First-principles data

optB88-vdW//rev-vdW-DF2 predicts that SiH3N(CH3)2* on TaSi2(10-12) (Si-terminated) with 6.5 I per nm² pre-adsorbed (1.53 nm² cell) (remark: the same calculation in rev-vdW-DF2 missed its lab check on clean surfaces; the surface itself rearranges; an adsorbed state may be short-lived; it may split as it lands; the search may have missed a lower arrangement of the layer; it binds differently on the clean surface) has a coverage-induced change in adsorption energy from the clean surface (positive if weaker) of 0.90 eV.

optB88-vdW//rev-vdW-DF2 predicts that atomic I adsorbed on Si-terminated CoSi2(111) precovered with 3.4 (EtCp) per nm² (1.49 nm² cell) (remark: the same calculation in rev-vdW-DF2 missed its lab check on clean surfaces; the layer has a lower arrangement that the search missed; the clean surface's cell may differ in width) has a coverage-induced change in adsorption energy from the clean surface (positive if weaker) of 0.05 eV.

r2SCAN+rVV10//rev-vdW-DF2 gives CH3CH2O/Ir(111) precovered with hfac at a density of 1.9 nm⁻² (1.61 nm² cell, hfac: hexafluoroacetylacetonate) (remark: the same calculation in rev-vdW-DF2 missed its lab check on clean surfaces; the clean surface's cell may differ in width) a coverage-induced change in adsorption energy from the clean surface (positive if weaker) of 0.06 eV.

optB88-vdW//rev-vdW-DF2 gives SiHI2 adsorbed on silicon-terminated RhSi(011) with the MnP structure (lattice axes b < a < c) and a precoverage of 12.6 Si per nm² (1.58 nm² cell) (remark: the same calculation in rev-vdW-DF2 missed its lab check on clean surfaces; an adsorbed state may be short-lived; the search may have missed a lower arrangement of the layer) a coverage-induced change in adsorption energy from the clean surface (positive if weaker) of 0.64 eV.

r2SCAN+rVV10//rev-vdW-DF2 predicts that AlCl3 adsorbed on the CO-precovered (6.6 nm⁻²), Al/Co-terminated CoAl(110) surface (0.91 nm² cell) (remark: the same calculation in rev-vdW-DF2 missed its lab check on clean surfaces; the layer rearranges into a higher form than its reference, and a lower one may exist; an adsorbed state may be short-lived; it may split as it lands; the slab's lower magnetic state isn't used) has a coverage-induced change in adsorption energy from the clean surface (positive if weaker) of 0.39 eV.

RPBE//rev-vdW-DF2 gives MoCl4 on CH3-covered, Si-terminated Mo3Si(110) (CH3 coverage 7.4 nm⁻²) (1.35 nm² cell) (remark: the same calculation in rev-vdW-DF2 missed its lab check on clean surfaces; it may split as it lands; the layer has a lower arrangement that the search missed; it binds differently on the clean surface) a coverage-induced change in adsorption energy from the clean surface (positive if weaker) of 1.66 eV.

RPBE//rev-vdW-DF2 predicts that NH2 adsorbed on Ru(10-15) precovered with 1.8 (EtCp) per nm² (1.69 nm² cell) (remark: the same calculation in rev-vdW-DF2 missed its lab check on clean surfaces; the clean surface's cell may differ in width) has a coverage-induced change in adsorption energy from the clean surface (positive if weaker) of 0.26 eV.

r2SCAN+rVV10//rev-vdW-DF2 gives Rh(C2H4)2(acac) adsorbed on Rh(211) precovered with 1.7 acac per nm² (1.78 nm² cell, acac: acetylacetonate) (remark: the same calculation in rev-vdW-DF2 missed its lab check on clean surfaces; the slab's lower magnetic state isn't used; it binds differently on the clean surface) a coverage-induced change in adsorption energy from the clean surface (positive if weaker) of 1.36 eV.

optB88-vdW//rev-vdW-DF2 predicts that Mo(acac)3 adsorbed on Mo(110) precovered with 11.4 Si per nm² (1.75 nm² cell, acac: acetylacetonate) (remark: the same calculation in rev-vdW-DF2 missed its lab check on clean surfaces; it binds differently on the clean surface) has a coverage-induced change in adsorption energy from the clean surface (positive if weaker) of 4.72 eV.

r2SCAN+rVV10//rev-vdW-DF2 gives Si2Cl6 adsorbate on the Co/Si-terminated CoSi(100) surface carrying 1.9 C2H5C5H4 per nm² (1.56 nm² cell) (remark: the same calculation in rev-vdW-DF2 missed its lab check on clean surfaces; an adsorbed state may be short-lived; the slab's lower magnetic state isn't used; the clean surface's cell may differ in width) a coverage-induced change in adsorption energy from the clean surface (positive if weaker) of 0.38 eV.

r2SCAN+rVV10//rev-vdW-DF2 predicts that Ru(CO)4 adsorbed on Ru/Si-terminated CsCl-type RuSi(110) precovered with 6.2 CH3 per nm² (0.97 nm² cell) (remark: the same calculation in rev-vdW-DF2 missed its lab check on clean surfaces; the surface itself rearranges; an adsorbed state may be short-lived; it may split as it lands) has a coverage-induced change in adsorption energy from the clean surface (positive if weaker) of 0.57 eV.

RPBE//rev-vdW-DF2 predicts that the Si3H8 adsorbate on a C54-type TiSi2(111) slab with Si termination and 1.7 preadsorbed C6H6 per nm² (1.82 nm² cell) (remark: the same calculation in rev-vdW-DF2 missed its lab check on clean surfaces; a pose with a barely broken bond is lower; an adsorbed state may be short-lived; it may split as it lands; the clean surface's cell may differ in width; it binds differently on the clean surface) has a coverage-induced change in adsorption energy from the clean surface (positive if weaker) of 0.07 eV.

r2SCAN+rVV10//rev-vdW-DF2 gives WO2Cl2 adsorbed on the H-precovered (7.2 nm⁻²), Si-terminated (112) surface of tetragonal WSi2 (1.24 nm² cell) (remark: the same calculation in rev-vdW-DF2 missed its lab check on clean surfaces; the layer rearranges into a higher form than its reference, and a lower one may exist; it may split as it lands) a coverage-induced change in adsorption energy from the clean surface (positive if weaker) of 0.19 eV.

optB88-vdW//rev-vdW-DF2 gives AlH3(N(CH3)3) adsorbed on Al/Sc-terminated Al3Sc(111) precovered with 2.5 Me-amd per nm² (2.03 nm² cell, Me-amd: N,N'-dimethylacetamidinate) (remark: the same calculation in rev-vdW-DF2 missed its lab check on clean surfaces; the layer rearranges into a higher form than its reference, and a lower one may exist; it may split as it lands; an adsorbed state may be short-lived; the clean surface's cell may differ in width) a coverage-induced change in adsorption energy from the clean surface (positive if weaker) of 0.25 eV.

RPBE//rev-vdW-DF2 predicts that PtCl2(CO)2 adsorbed on Si-terminated PtSi(011) (axes b < a < c) precovered with 3.8 CH3 per nm² (1.58 nm² cell) (remark: the same calculation in rev-vdW-DF2 missed its lab check on clean surfaces; the layer rearranges into a higher form than its reference, and a lower one may exist; an adsorbed state may be short-lived; it may split as it lands; a pose with a barely broken bond is lower) has a coverage-induced change in adsorption energy from the clean surface (positive if weaker) of 1.71 eV.

r2SCAN+rVV10//rev-vdW-DF2 gives Al(CH3CH(CH2)CH3)3 adsorbed on Al/Ni-terminated NiAl(110) precovered with 2.4 Me-amd per nm² (1.64 nm² cell, Me-amd: N,N'-dimethylacetamidinate) (remark: the same calculation in rev-vdW-DF2 missed its lab check on clean surfaces; it may split as it lands; an adsorbed state may be short-lived; it binds differently on the clean surface) a coverage-induced change in adsorption energy from the clean surface (positive if weaker) of 0.62 eV.